Calculated properties

| Compound | Symmetry | Case | Functional | N(E) within ~0.4 eV of EF [states/eV per atom] |
|---|---|---|---|---|
| Ta5AlSi2 | Fmmm | In-for-Al substitution, 1-in-4 replacement | HSE | 0.212 |